gas-phase dissociative electron attachment e⁻ + TeCl(SMe) → Te(SMe)⁻ + Cl; ωB97M-V//ωB97X-D3(BJ) (remark: not checked against measurements); thermochemical onset at 0 K 0.68 eV
dissociative ionization of gas-phase AgCl(N2) by electron impact to give Ag(N2)⁺ + Cl + 2e⁻; CCSD(T)//ωB97X-D3(BJ) (remark: not checked against measurements); thermochemical onset at 0 K 10.60 eV
e + TeCl → Te+ + Cl- + e (ion-pair production, gas phase); PBE0-D3(BJ)//ωB97X-D3(BJ) (remark: not checked against measurements); thermochemical onset at 0 K 8.19 eV
the gas-phase ion-pair formation e⁻ + SiFCl → SiF⁺ + Cl⁻ + e⁻; PBE0-D3(BJ)//ωB97X-D3(BJ) (remark: not checked against measurements); thermochemical onset at 0 K 8.60 eV
gas-phase ion-pair formation e⁻ + Y(MeCp) → Y⁺ + MeCp⁻ + e⁻; r2SCAN-D4//ωB97X-D3(BJ) (remark: not checked against measurements; a ground state's spin is unsure); thermochemical onset at 0 K 8.26 eV
gas-phase dissociative electron attachment e⁻ + W(SiMe3)F5 → WF5 + SiMe3⁻; PBE0-D3(BJ)//ωB97X-D3(BJ) (remark: not checked against measurements); thermochemical onset at 0 K 1.18 eV
gas-phase dissociative electron attachment e⁻ + Cr(acac)3 → Cr(acac)2⁻ + acac, acac: acetylacetonato; ωB97M-V//ωB97X-D3(BJ) (remark: not checked against measurements; spin-contaminated); thermochemical onset at 0 K 3.16 eV
the gas-phase dissociative electron attachment e⁻ + Si(vinyl)Cl2 → Si(vinyl)Cl + Cl⁻; CCSD(T)//ωB97X-D3(BJ) (remark: not checked against measurements); thermochemical onset at 0 K -0.35 eV
the gas-phase ion-pair formation e⁻ + CHClBr → CClBr⁺ + H⁻ + e⁻; PBE0-D3(BJ)//ωB97X-D3(BJ) (remark: not checked against measurements); thermochemical onset at 0 K 12.01 eV
gas-phase dissociative ionization e⁻ + CF2=CH → CF2 + CH⁺ + 2 e⁻, parent molecule: 2,2-difluorovinyl radical; ωB97M-V//ωB97X-D3(BJ) (remark: not checked against measurements); thermochemical onset at 0 K 15.48 eV
gas-phase dissociative ionization e⁻ + SiF4(NMe3) → SiF4⁺ + NMe3 + 2 e⁻; B2GP-PLYP-D3(BJ)//ωB97X-D3(BJ) (remark: not checked against measurements); thermochemical onset at 0 K 15.86 eV
dissociative attachment process e + AsO2Br → Br + AsO2⁻ in the gas phase; B2GP-PLYP-D3(BJ)//ωB97X-D3(BJ) (remark: not checked against measurements); thermochemical onset at 0 K -1.44 eV
gas-phase dissociative electron attachment e⁻ + Ir(acac)(cod) → Ir(acac)⁻ + cod, acac: acetylacetonato, cod: 1,5-cyclooctadiene; ωB97M-V//ωB97X-D3(BJ) (remark: not checked against measurements; a ground state's spin is unsure); thermochemical onset at 0 K 4.31 eV
gas-phase dissociative electron attachment e⁻ + SbH2(tBu) → SbH2 + tBu⁻; B2GP-PLYP-D3(BJ)//ωB97X-D3(BJ) (remark: not checked against measurements); thermochemical onset at 0 K 2.19 eV
the gas-phase dissociative ionization e⁻ + MnBr(CO)3 → MnBr(CO)2⁺ + CO + 2 e⁻; r2SCAN-D4//ωB97X-D3(BJ) (remark: not checked against measurements); thermochemical onset at 0 K 9.13 eV
process e⁻ + Hf(SiH3)Cl3 → HfCl3⁻ + SiH3 (DEA, gas phase); ωB97M-V//ωB97X-D3(BJ) (remark: not checked against measurements); thermochemical onset at 0 K 1.34 eV
appearance of F⁺ from gaseous AlF3(CO) under electron impact (co-products: AlF2(CO) + 2 e⁻); B2GP-PLYP-D3(BJ)//ωB97X-D3(BJ) (remark: not checked against measurements); thermochemical onset at 0 K 24.24 eV
gas-phase dissociative electron attachment e⁻ + MoOCl(OtBu) → MoO(OtBu)⁻ + Cl; r2SCAN-D4//ωB97X-D3(BJ) (remark: not checked against measurements); thermochemical onset at 0 K 3.65 eV
gas-phase dissociative ionization e⁻ + MoEtCl4 → MoCl4 + C2H5⁺ + 2 e⁻; ωB97M-V//ωB97X-D3(BJ) (remark: not checked against measurements); thermochemical onset at 0 K 8.87 eV
dissociative ionization of gas-phase GeHI2 by electron impact to give GeHI⁺ + I + 2e⁻; B2GP-PLYP-D3(BJ)//ωB97X-D3(BJ) (remark: not checked against measurements); thermochemical onset at 0 K 10.32 eV
reaction GeH2(GeH3)(g) + e⁻ → GeH(GeH3)(g) + H⁻(g); r2SCAN-D4//ωB97X-D3(BJ) (remark: not checked against measurements); thermochemical onset at 0 K 1.97 eV
formation of the GaHF⁺/Cl⁻ ion pair in electron collisions with free GaHFCl molecules; r2SCAN-D4//ωB97X-D3(BJ) (remark: not checked against measurements); thermochemical onset at 0 K 8.80 eV
gas-phase ion-pair formation e⁻ + CoCl2(tmeda) → CoCl2⁻ + tmeda⁺ + e⁻, tmeda: tetramethylethylenediamine; r2SCAN-D4//ωB97X-D3(BJ) (remark: not checked against measurements); thermochemical onset at 0 K 6.31 eV
appearance of F⁺ from gaseous AlF(OH) under electron impact (co-products: Al(OH) + 2 e⁻); CCSD(T)//ωB97X-D3(BJ) (remark: not checked against measurements); thermochemical onset at 0 K 21.95 eV